Computed values

compound, symmetry, case, theory, remark, result
Cs2CuF4, I4/mmm, -, PBEsol, "doubtful: the cells may be in different spin or electronic states, so their differences needn't come from the stated change", density of states within about 0.2 eV of the Fermi level 0.154 states/eV per atom
CaF2-type platinum dialuminide, -, +1% equibiaxial strain in (001), PBE, -, "density of states within about 0.2 eV of the Fermi level 0.401 states/eV per atom; mean Fermi velocity 9.789 10⁵ m/s; energy relative to the unstrained cell 1.488 meV/atom; mean in-plane stress, positive in tension 1.427 GPa"